Computed values

Calculations on W3Nb in Pmm2 with SevenNet-0 (machine-learned potential) yield a lowest ω_opt(Γ) (< 0 if imaginary) of 65.63 cm⁻¹.
Calculations on Mg6SSe2Te3 in Pm (under biaxial strain of +1.2% in the (100) plane) with r2SCAN meta-GGA yield an a-axis length of 7.443 Å, a length of lattice vector b of 4.410 Å, a length of lattice vector c of 10.76 Å, a crystallographic density Dx of 3.380 g/cc, an average nearest-neighbor distance of 2.603 Å and a minimum distance from S to its nearest neighbors of 2.496 Å.
Calculations on Ag2InBSe4 in I-4 with PET-OMAD-S (machine-learned potential) yield a Voigt–Reuss–Hill shear modulus of 17.47 GPa, a Young's modulus E in the Hill approximation of 48.01 GPa, a C11 of 82.91 GPa, a C12 of 56.00 GPa, a C13 of 54.66 GPa and a C33 of 77.91 GPa.
With DFT (PBEsol), we obtain for K2AuH5 in I4mm a bulk modulus of 15 GPa.